compound & system & functional & remark & energy of mixing from GeSe and GeTe as such sheets [meV/atom] \\
\hline
Ge2TeSe & sheet & WC & doubtful: it includes the strain energy of another functional's geometry & 12.53 \\
Ge₄TeSe₃ & two-dimensional (2D) nanosheet & HSE06 & doubtful: it includes the strain energy of another functional's geometry & 6.719 \\